crystal  space group  case  theory  remark  result
gaseous Si(vinyl)Cl2  -  name: dichloro(vinyl)silicon  ωB97M-V//ωB97X-D3(BJ)  -  cation relaxation energy (E_relaxed − E_neutral geometry) -1.19 eV; ΔE_relax (anion, neutral geometry → anion geometry) -0.91 eV
the reaction Ti(N(CH3)2)2(Cp)* → Ti(N(CH3)2)(Cp)* + N(CH3)2* on Si-terminated C54-TiSi2(111)  -  -  r²SCAN+rVV10//rev-vdW-DF2  this method puts whole depositions too far uphill  energy of reaction with all species adsorbed separately -0.66 eV
Al dopant on the Hf site at the 180° (010) domain wall in orthorhombic Pca2_1 Hf0.5Zr0.5O2  -  with the tetragonal pattern kept and the polar layers in register, cations ordered in planes that alternate along c, at +1% biaxial strain across the polar axis, charge -1, defect at (0, 0, 0) of the non-polar parent's cell, one defect per 53 Å² of wall, wall moving with oxygen staying in its cation tetrahedron  r²SCAN+rVV10  not checked against measurements  clean-wall barrier for an equal wall area 0.187 eV
gas-phase electron-impact dissociative ionization e + WO2Cl → WOCl⁺ + O + 2e  -  -  ωB97M-V//ωB97X-D3(BJ)  not checked against measurements  thermochemical threshold at 0 K 15.52 eV
non-crystalline In-Ga oxide of metal composition In:Ga = 1:1  -  O atom (bonded to 2 Ga; 2.83 Å from the defect) at interstitial H (charge -1; as a hydroxyl; nearest metals Ga at 2.3 Å, In at 2.5 Å, In at 2.8 Å, In at 3.1 Å and In at 3.4 Å)  r²SCAN  not checked against measurements; a learned potential made the glass; metals trap two of the electrons, and in HSE06 such forms are almost never as stable as charge +1; includes a lasting rearrangement of the glass; without the cell's charged background, about 0.2 eV higher per unit of positive charge; with the core hole its sign may differ  O 1s BE shift (initial state only) vs. mean O BE of the defect-free film -0.16 eV; defect-induced initial-state shift in the O 1s binding energy of the same atom 0.15 eV
H-covered Si(001)-2×1  -  reaction Si3H8(g) + H* → SiH3* + Si2H6(g) (exchange with a surface group; the molecule's Si atom gives one of its own H atoms to the leaving group, and takes the surface's) at a surface Si atom, 2.36 nm² cell  r²SCAN+rVV10  -  νi(TS), lower bound 77 1/cm
low quartz (SiO2)  -  Zr_Si defect, charge -1, spin 1/2, about C2 symmetry, nucleus: O with 1 Si at 1.58 Å and 1 Zr at 2.02 Å, 2.02 Å from the atom with the most spin, mean of 2 alike  PBEsol on HSE06 geometries  a lower, rearranged state exists  ¹⁷O Fermi contact term -5.61 MHz; ¹⁷O dipolar hyperfine coupling T (A∥ = a_iso + 2T) -3.57 MHz; ¹⁷O quadrupole coupling constant -2.26 MHz; spin-up minus spin-down electron count in the atom's Voronoi cell 0.046 electrons
phosphorus-doped germanium (Fd-3m) with a substitutional dopant concentration of 6.8×10²⁰ cm⁻³ (1.56 at.%)  -  periodic dopants in charge state q = 0, undoped lattice parameters from r2SCAN, w/o SOC, CB edge taken as Ec(L)  r²SCAN  the same calculation in HSE06 missed its lab check  Moss–Burstein shift from rigid-band filling of the pure host to the same electron concentration 0.504 eV; m*e,opt of the undoped host in the RBA at matched carrier density 0.167 m_e; unscreened plasma energy of the undoped host in the rigid-band approximation at the same electron concentration 2.37 eV
wurtzite AlN alloyed with Mg and Ti at 4.17% and 4.17% of the cation sites, respectively  -  zero stress, one Al44Mg2Ti2N48 special quasirandom structure (SQS)  LDA  -  ε⊥(0) relative to c at fixed strain 8.44; c-axis static dielectric constant, strain-clamped 10.24
V_O with added F near the a-HfO2/a-In2O3 interface  -  at a depth of 0.6 Å in amorphous In2O3 from interface 1  HSE06  one site in one model; a lower structure may be missing; not checked against measurements  E_bind of F (isolated-atom reference, positive = stable against loss of the atom), EF at the amorphous In2O3 VBM 2.55 eV; energy released on binding a free F atom, with the Fermi level at mid-gap of amorphous In2O3 3.57 eV; binding energy Eb referenced to an isolated F atom, positive for a bound state, for the Fermi level at the conduction band minimum of amorphous In2O3 4.59 eV
gas-phase ion-pair formation e⁻ + IMe → C4H5N2⁻ (SMILES C[N+]1=[C-][N]C=C1) + CH3⁺ + e⁻  -  parent molecule: 1,3-dimethylimidazol-2-ylidene  r²SCAN-D4//ωB97X-D3(BJ)  not checked against measurements  thermochemical threshold at 0 K 11.45 eV
gas-phase dissociative ionization e⁻ + RhMeF → RhF⁺ + CH3 + 2 e⁻  -  -  ωB97M-V//ωB97X-D3(BJ)  not checked against measurements  thermochemical threshold at 0 K 11.26 eV
Hf3P  P42/n  -  rev-vdW-DF2  -  nearest-neighbor Hf-Hf distance 2.907 Å; shortest hafnium-phosphorus distance 2.659 Å
amorphous oxide with a metal composition of In:Ga:Zn = 10:1:1  -  O atom (bonded to 4 In; 3.74 Å from the defect) at an O vacancy holding two H (charge +2; as one H on metal and a hydroxyl; the missing O was bonded to 3 In; nearest metals In at 1.8 Å, In at 2.3 Å, In at 2.3 Å, In at 3.2 Å and In at 3.6 Å)  r²SCAN  not checked against measurements; a learned potential made the glass; without the cell's charged background, about 0.2 eV higher per unit of positive charge; with the core hole its sign may differ  O 1s BE shift (initial state only) vs. mean O BE of the defect-free film 0.00 eV; defect-induced initial-state shift in the O 1s binding energy of the same atom 0.02 eV
non-crystalline In-Ga oxide of metal composition In:Ga = 1:2  -  O atom (bonded to 1 In and 2 Ga; 2.72 Å from the defect) at an O vacancy holding two H (charge +2; as one H on metal and a hydroxyl; the missing O was bonded to 4 Ga; nearest metals Ga at 1.8 Å, Ga at 2.0 Å, Ga at 2.2 Å, Ga at 2.2 Å and Ga at 3.3 Å)  HSE06 on r²SCAN geometries  such values missed their lab check; a learned potential made the glass  ¹⁷O quadrupole coupling C_Q (eQV_zz/h) 5.07 MHz
Fe + As system (two neutral atoms in free space)  -  lowest-energy state found, zero impact parameter, as a function of c.m. collision energy  scalar-relativistic r²SCAN  not checked against measurements  distance of closest approach at 1 eV 1.696 Å; distance of closest approach at 3 eV 1.613 Å; distance of closest approach at 10 eV 1.448 Å; distance of closest approach at 30 eV 1.246 Å; distance of closest approach at 100 eV 1.000 Å; distance of closest approach at 300 eV 0.780 Å
AuAl2  Fm-3m  Al vacancy  PBEsol + dilute-defect thermodynamics with r²SCAN vibrations  the same calculation in r2SCAN missed its lab check on diffusion in compounds  base-10 logarithm of the equilibrium number of defects per lattice site at 400 °C in the stoichiometric compound -11.6; log10 of the equilibrium defect concentration per lattice site at 400 °C with 0.2 at.% excess Al -13.8; log10 of the equilibrium defect concentration per lattice site at 400 °C with 0.2 at.% excess Au -9.3
a-TiO2 with an OH site density of 4.1 sites/nm²  -  reaction MoCl5 → MoCl4* + Cl* at a full inhibitor layer of bis(dimethylamino)dimethylsilane (bound by SiMe2(NMe2)2 + H* → SiC4H12N* + C2H7N; 2.0 per nm²), less one molecule per cell,, 1.46 nm² periodic slab, gas held at 10 Pa  transition-state theory on rev-vdW-DF2//r²SCAN+rVV10  not checked against measurements; a product has no bond to the surface, and might desorb; from a constrained structure, not a true saddle; one patch of a glass that a learned potential made; the product can fall back, so it assumes a further step that takes 1 s; with estimated vibrations  log10 of the net turnover frequency in s⁻¹ at 250 °C, neglecting competing reactions 0.0; log10 of the net turnover frequency in s⁻¹ at 400 °C, neglecting competing reactions -3.1; log10 of the net turnover frequency in s⁻¹ at 550 °C, neglecting competing reactions -5.1
pseudomorphic Zn/TiN(111) with a clean, Ti-terminated substrate  -  -  r²SCAN+rVV10  this method missed its lab check on wetting; the slab's magnetism may be an artefact  ΔEf (ML 1) per atom vs. unstrained bulk metal, negative for wetting -0.68 eV; incremental formation energy per atom of layer 2 vs. unstrained bulk metal 0.02 eV; incremental formation energy per atom of layer 3 vs. unstrained bulk metal 0.03 eV; change in surface energy on adding the first monolayer, relative to the bulk metal -1.42 J/m^2; binding energy per atom of the first monolayer relative to free atoms (positive = bound) 2.37 eV
TiCl4 adsorbed on AlN(10-10), with one F on each top Al and one H on each top N  -  coverage 1.08 per nm², intact  r²SCAN+rVV10  -  surface deformation energy 0.16 eV; deformation energy of the adsorbate 0.93 eV; interaction term of the adsorption energy, with adsorbate and surface in their deformed geometries -1.96 eV; dispersion component of the adsorption energy from the nonlocal correlation functional -0.44 eV; ΔZPE of adsorption 0.02 eV; harmonic wavenumber of the highest-frequency adsorbate mode 464 1/cm
the gas-phase protolysis Ir(acac)(cod) + HCl → Ir(cod)Cl + Hacac  -  Hacac: acetylacetone (enol), acac: acetylacetonate, cod: 1,5-cyclooctadiene  ωB97X-D3(BJ)  -  molar reaction entropy ΔrS at T = 298 K and p = 1 bar 59.4 J/(mol K); ΔZPE of reaction 9.7 kJ mol⁻¹
the gas-phase dissociation MnH(CO)2⁺ → Mn(CO)2⁺ + H  -  -  ωB97M-V//ωB97X-D3(BJ)  not checked against measurements  dissociation energy (T = 0 K) 2.27 eV
LuNiGa2  Cmcm  r2SCAN structure, axes a < c < b  r²SCAN  -  vF (Fermi-surface average) 5.99 ×10⁵ m/s
CoSi2  Fm-3m  unsupported 3.99-nm-thick nanosheet with (111) faces, made, 39 atomic layers thick, terminated on each side by Si 0.77 Å above the next Co plane before relaxation, current in the [1-21] direction at 300 K  r²SCAN  not checked against measurements  ballistic-limit G/W (chemical potential shift Δμ = -0.2 eV) 41.6 G₀/nm; ballistic-limit G/W (chemical potential shift Δμ = -0.1 eV) 39.6 G₀/nm; ballistic-limit G/W (chemical potential shift Δμ = +0.1 eV) 36.9 G₀/nm; ballistic-limit G/W (chemical potential shift Δμ = +0.2 eV) 34.4 G₀/nm